| Crystal | Symmetry | Case | Functional | Work function [eV] |
|---|---|---|---|---|
| Zr₅AlPb₃(10-10) surface | P6₃/mcm, #193 | Pb termination above Zr | r2SCAN | 4.18 |